Simulation summary

When ordered In0.25Ga0.25Al0.5P (P-42m) (-3.6% [001] uniaxial strain) is calculated with GFN1-xTB (tight binding), the E_strained − E_unstrained is 5.229 meV per atom and the uniaxial stress σ (positive in tension) is -1.945 GPa.
We ran MACE-MPA-0 (machine-learned potential) on HfTi2VO8 (Pmmm) (-2% uniaxial strain along [001]) and found that its E_strained − E_unstrained is 5.186 meV per atom and its uniaxial stress σ (positive in tension) is -7.551 GPa.
We ran PET-OMAD-S+D3(BJ) (machine-learned potential) on AgBiO2 (Pmc21) ((001) in-plane biaxial strain of +2%) (remark: doubtful: it relaxed to a cell whose proportions differ from the given one's by over 8%) and found that its E_strained − E_unstrained is 3.512 meV per atom and its mean biaxial stress (tension positive) is 1.796 GPa.
We ran DFT-LDA on ordered Si0.5Ge0.25Sn0.25 (P-4m2) ((110) in-plane biaxial strain of -1%) and found that its E_strained − E_unstrained is 1.929 meV per atom and its mean biaxial stress (tension positive) is -1.317 GPa.
When ordered Mg0.5Zn0.5TiO3 (R3) ((0001) in-plane biaxial strain of +1%) is calculated with PBE+U (remark: doubtful: it includes the strain energy of another functional's geometry), the E_strained − E_unstrained is 1.146 meV per atom.
When ordered CuIn0.5Ga0.5O2 (P2/m) (-2% [100] uniaxial strain) is calculated with PET-MAD-S 1.6 (machine-learned potential), the E_strained − E_unstrained is 2.654 meV per atom and the uniaxial stress σ (positive in tension) is -3.480 GPa.
When YbSi (Cmcm) (uniaxial [100] strain of +1.6%, laterally clamped) is calculated with MACE-MPA-0 (machine-learned potential), the E_strained − E_unstrained is 1.665 meV per atom and the uniaxial stress σ (positive in tension) is 1.452 GPa.
We ran DFT (PBE) on ZrTiO4 (I-4m2) (-3% biaxial strain in the (001) plane) and found that its E_strained − E_unstrained is 17.57 meV per atom and its mean biaxial stress (tension positive) is -7.221 GPa.
When Ba2TiSnO6 (Pmm2) (+1% biaxial strain in the (010) plane, other dimensions held) is calculated with DFT (PBE), the E_strained − E_unstrained is 2.158 meV per atom and the mean biaxial stress (tension positive) is 2.696 GPa.
When Li2AgCl3 (Immm) ((100) in-plane biaxial strain of +2.4%) is calculated with DFT (PBEsol), the E_strained − E_unstrained is 4.030 meV per atom and the mean biaxial stress (tension positive) is 1.569 GPa.
When MnFe2Co2 (Fmmm) ((001) in-plane biaxial strain of +0.75%) is calculated with DFT (PBEsol) (remark: doubtful), the E_strained − E_unstrained is 1.346 meV per atom.
We ran MACE-MPA-0 (machine-learned potential) on a freestanding sheet of BN (in-plane strain: +1.5%, biaxial) and found that its E_strained − E_unstrained is 9.781 meV per atom and its mean normal membrane stress (tension positive) is 3.726 N/m.
When CrNbN2 (P4/mmm) (+1.6% [001] uniaxial strain) is calculated with MACE-MPA-0 (machine-learned potential), the E_strained − E_unstrained is 2.952 meV per atom and the uniaxial stress σ (positive in tension) is 5.687 GPa.
When wurtzite AlP (P63mc) ((11-20) in-plane biaxial strain of -3.6%) is calculated with MACE-MPA-0+D3(BJ) (machine-learned potential), the E_strained − E_unstrained is 25.94 meV per atom and the mean biaxial stress (tension positive) is -5.457 GPa.
When Ag2TaSbO6 (R-3) (shear strain of +3.6% between the [1-100] and [0001] directions) is calculated with PET-OMat-S (machine-learned potential), the E_strained − E_unstrained is 3.807 meV per atom and the shear component of the stress tensor is 2.693 GPa.
We ran DFT-LDA on MgBi2TiO6 (R3) ((0001) in-plane biaxial strain of +1.6%) and found that its E_strained − E_unstrained is 5.708 meV per atom and its mean biaxial stress (tension positive) is 5.008 GPa.
We ran MACE-MPA-0 (machine-learned potential) on Li2PbNAs (P4/mmm) ((001) in-plane biaxial strain of -1%) and found that its E_strained − E_unstrained is 1.640 meV per atom and its mean biaxial stress (tension positive) is -1.649 GPa.
We ran SevenNet-l3i5+D3(BJ) (machine-learned potential) on ordered In0.5Ga0.5Se0.75Te0.25 (P3m1) (shear strain of +2.4% between the [11-20] and [0001] directions) and found that its E_strained − E_unstrained is 0.288 meV per atom and its shear component of the stress tensor is 0.136 GPa.
When MnFe2Ni9 (Cmmm) ((001) in-plane biaxial strain of +1.6%) is calculated with MEAM (force field), the E_strained − E_unstrained is 4.303 meV per atom and the mean biaxial stress (tension positive) is 3.755 GPa.
When R8 Ge (+2.4% biaxial strain in (0001), no Poisson relaxation) is calculated with GFN1-xTB (tight binding), the E_strained − E_unstrained is 11.15 meV per atom and the mean biaxial stress (tension positive) is 3.087 GPa.
When ordered Ge0.125Si0.875 (R3) ((0001) in-plane biaxial strain of +1.6%) is calculated with DFT (PBEsol), the E_strained − E_unstrained is 5.404 meV per atom and the mean biaxial stress (tension positive) is 2.856 GPa.
We ran DFT (PBE) on parascandolaite (KMgF3) ((001) in-plane biaxial strain of +2.4%) and found that its E_strained − E_unstrained is 5.275 meV per atom and its mean biaxial stress (tension positive) is 2.940 GPa.
When KAu3S2 (C2/m) (+1.5% uniaxial strain along [001]) is calculated with PET-MAD-S 1.6 (machine-learned potential), the E_strained − E_unstrained is 0.250 meV per atom and the uniaxial stress σ (positive in tension) is 0.179 GPa.
When TiO2 (P3121) ((0001) in-plane biaxial strain of +3.6%) is calculated with DFT (PBEsol), the E_strained − E_unstrained is 10.65 meV per atom and the mean biaxial stress (tension positive) is 2.533 GPa.